Simulation summary

C16H12F3NO2 (P-1) by r²SCAN+rVV10 shifted to the HSE06 gap => index of refraction at 589 nm along a principal axis tilted 57° from a 1.77, index of refraction at 589 nm along a principal axis tilted 40° from a 1.81, 589 nm refractive index for polarization 31° off the c-axis 1.95
NH4Mg(HSO4)(SO4)·2H2O (P-1) by r²SCAN+rVV10 shifted to the HSE06 gap => 589 nm refractive index for polarization 34° off the c-axis 1.54, principal refractive index at 589 nm (52° from b) 1.54, index of refraction at 589 nm along a principal axis tilted 30° from a 1.56
LiAmF₄ (#88) by r²SCAN shifted to the HSE06 gap => index of refraction at 589 nm for light polarized perpendicular to the c-axis 1.54, nc(589 nm) 1.56
CdIn₄I₆ (#128) by r²SCAN+rVV10 shifted to the HSE06 gap => index of refraction at 589 nm for light polarized perpendicular to the c-axis 3.26, nc(589 nm) 3.09
ScGaAl₂O₆ (#15) by r²SCAN shifted to the HSE06 gap => refractive index at 589 nm normal to the bc plane 1.79, n (E ∥ b, λ = 589 nm) 1.84, nc(589 nm) 1.84
Ge₃As₂P (#12) by r²SCAN+rVV10 shifted to the HSE06 gap => index of refraction at 589 nm along a principal axis tilted 5° from a 3.84, n (E ∥ b, λ = 589 nm) 4.07, refractive index (589 nm, nearly ⊥ ab plane) 4.38
SrNi2TeO6 (R3) by r²SCAN+U shifted to the HSE06 gap => index of refraction at 589 nm for light polarized perpendicular to the c-axis 2.05, nc(589 nm) 2.06
Mg₁₁Mn₂O₁₃ (#71) by r²SCAN+U shifted to the HSE06 gap => na(589 nm) 1.77, n (E ∥ b, λ = 589 nm) 1.79, nc(589 nm) 1.77
AgHg₂Br₅ (#8) by r²SCAN+rVV10 shifted to the HSE06 gap => n (E ∥ b, λ = 589 nm) 2.20, refractive index at 589 nm for light polarized almost perpendicular to the bc plane 2.41, 589 nm refractive index for polarization 6° off the c-axis 2.64
Eu₂TmTaO₆ (#12) by r²SCAN shifted to the HSE06 gap => refractive index (589 nm, nearly ⊥ ab plane) 2.42, n (E ∥ b, λ = 589 nm) 2.50, index of refraction at 589 nm along a principal axis tilted 8° from a 2.60
C₂H₆N₈O₃Pb (#14) by r²SCAN+rVV10 shifted to the HSE06 gap => refractive index at 589 nm normal to the bc plane 1.60, n (E ∥ b, λ = 589 nm) 1.88, nc(589 nm) 1.96
Ba2YAlSe5 (P-1) by r²SCAN+rVV10 shifted to the HSE06 gap => refractive index at 589 nm for light polarized almost perpendicular to the bc plane 2.44, 589 nm refractive index for polarization 16° off the c-axis 2.46, n (E ∥ b, λ = 589 nm) 2.50
C₅H₇BClNO₂ (#7) by r²SCAN+rVV10 shifted to the HSE06 gap => index of refraction at 589 nm along a principal axis tilted 53° from a 1.68, n (E ∥ b, λ = 589 nm) 1.74, 589 nm refractive index for polarization 37° off the c-axis 1.84
K2CuNbS4 (Fddd) by r²SCAN+rVV10 shifted to the HSE06 gap => na(589 nm) 2.58, n (E ∥ b, λ = 589 nm) 2.39, nc(589 nm) 2.32
Mg₃Sb₂ (#167) by r²SCAN shifted to the HSE06 gap+SOC => index of refraction at 589 nm for light polarized perpendicular to the c-axis 4.06, nc(589 nm) 4.15
SrPtBr₄ (#119) by r²SCAN+rVV10 shifted to the HSE06 gap => index of refraction at 589 nm for light polarized perpendicular to the c-axis 2.11, nc(589 nm) 1.80
WO(PO₄) (#33) by r²SCAN+U shifted to the HSE06 gap => na(589 nm) 2.45, n (E ∥ b, λ = 589 nm) 3.09, nc(589 nm) 2.80
NaTlIn₂Br₄ (#10) by r²SCAN+rVV10 shifted to the HSE06 gap => 589 nm refractive index for polarization 24° off the c-axis 2.46, n (E ∥ b, λ = 589 nm) 2.46, index of refraction at 589 nm along a principal axis tilted 43° from a 2.48
BaSn(OH)6 (P21/c) by r²SCAN shifted to the HSE06 gap => index of refraction at 589 nm along a principal axis tilted 10° from a 1.66, n (E ∥ b, λ = 589 nm) 1.66, 589 nm refractive index for polarization 39° off the c-axis 1.67
Pu₂SnCl₈ (#12) by r²SCAN+rVV10 shifted to the HSE06 gap => 589 nm refractive index for polarization 42° off the c-axis 1.87, n (E ∥ b, λ = 589 nm) 2.00, index of refraction at 589 nm along a principal axis tilted 40° from a 2.02
CsCdRhF₆ (#74) by r²SCAN shifted to the HSE06 gap => na(589 nm) 1.68, n (E ∥ b, λ = 589 nm) 1.59, nc(589 nm) 1.59
(BBrCl2)(BCl3) (Pm) by r²SCAN+rVV10 shifted to the HSE06 gap => n (E ∥ b, λ = 589 nm) 1.56, 589 nm refractive index for polarization 29° off the c-axis 1.76, index of refraction at 589 nm along a principal axis tilted 58° from a 1.79
FrY₅S₈ (#12) by r²SCAN+rVV10 shifted to the HSE06 gap => 589 nm refractive index for polarization 20° off the c-axis 2.33, index of refraction at 589 nm along a principal axis tilted 33° from a 2.39, n (E ∥ b, λ = 589 nm) 2.43
KInGa₂I₄ (#10) by r²SCAN+rVV10 shifted to the HSE06 gap => n (E ∥ b, λ = 589 nm) 2.80, 589 nm refractive index for polarization 35° off the c-axis 2.80, index of refraction at 589 nm along a principal axis tilted 16° from a 2.83